| Crystal | Space group | Case | Functional | Result |
|---|---|---|---|---|
| Au4NiY5 | P4/mmm | (110) facet, t_film = 9.9 Å | r²SCAN | surface energy σ 1.1 J m-2 |
| RuV3Nb2 | Cmmm | - | AM05 | density of states N(E) averaged over approximately EF ± 0.4 eV 0.988 states/eV per atom |